Within r²SCAN, Ir$_2$PtNiSi$_4$ in Pm, #6 (under biaxial strain of -2% in the (100) plane) is found to have a calculated band-gap energy of 0.00 eV.
Within PBE+SOC, ordered Ge$_{0.25}$Si$_{0.75}$ in R3m, #160 (under biaxial strain of -1.5% in the (0001) plane) is found to have a calculated minimum direct energy gap of 1.185 eV.
Within PET-MAD-S 1.6 (machine-learned potential), Ca2Sb in I4/mmm is found to have a VRH shear modulus G of 28.49 GPa, an E$_{Hill}$ of 69.13 GPa, a C$_{11}$ of 70.54 GPa, a C$_{12}$ of 19.38 GPa, a C$_{13}$ of 21.00 GPa and a C$_{33}$ of 103.5 GPa.
Ca$_4$GeN$_4$ in P2$_1$/c, #14 (under biaxial strain of -3% in the (010) plane) was studied in PET-OMat-S (machine-learned potential), where its strain energy E$_s$ equals 17.63 meV per atom and its average in-plane normal stress (+ tensile, − compressive) equals -6.224 GPa.
hexagonal Laves phase ScOs$_2$ (+1.5% uniaxial deformation along [1$\bar{1}$00]) was studied in PBE (remark: doubtful: the k-mesh, or the interpolation on it, may be too coarse), where its strain energy E$_s$ equals 2.223 meV per atom and its uniaxial stress σ (positive in tension) equals 2.489 GPa.
Within MACE-MPA-0 (machine-learned potential), PbAl$_2$ZrO$_6$ in R32, #155 (remark: without LO-TO splitting) is found to have a maximum zone-center phonon frequency (no LO-TO splitting) of 739 1/cm.
YScGaN3 in Imm2 (on the lattice of YScAlN3) was studied in SCAN, where its hole eff. mass (directional harmonic avg.) equals 0.456 m0.
Ga$_4$TeSe$_2$S in P3m1, #156 was studied in PBE+D3, where its atomic volume equals 25.8 Å^3/atom.
CrPbO4 in Cmmm (+1% biaxial strain in the (001) plane) was studied in LAK, where its magnetic moment per atom equals 0.33 μB per atom.
titanium orthosilicate in Cmmm, #65 was studied in PBEsol, where its atomic volume equals 9.1 Å^3/atom.
Ge2Ga2Te5 in P-3m1 was studied in rev-vdW-DF2, where its E$_f$ equals -0.14 eV atom⁻¹.
Within SevenNet-0+D3(BJ) (machine-learned potential), Pb$_2$ZrGeO$_6$ in I4mm, #107 (ordered Amm2 structure with 100% unlike-atom pairs) is found to have an atomic volume of 12.9 Å^3/atom.
Within MACE-MPA-0 (machine-learned potential), Co$_5$PdNi in Cm, #8 (remark: without LO-TO splitting) is found to have a maximum zone-center phonon frequency (no LO-TO splitting) of 238 1/cm.
Within WC, YSc$_2$N$_3$ in Immm, #71 is found to have an E$_f$ of -1.95 eV atom⁻¹.
Within r²SCAN, In$_2$GeSiO$_7$ in Cm, #8 (under biaxial strain of -2% in the (010) plane) is found to have an electron effective mass m* of 0.32 m0.
Within GFN1-xTB (tight binding), GaAl2P3 in I-4m2 (-2% biaxial strain in the (100) plane) is found to have an atomic volume of 21.2 Å^3/atom.